1. NaHfZr2O6 (space group Cm): GAM (remark: doubtful: it includes the strain energy of another functional's geometry) mixing energy relative to NaZr3O6 and NaHf3O6 in the Cm structure -12.71 meV per atom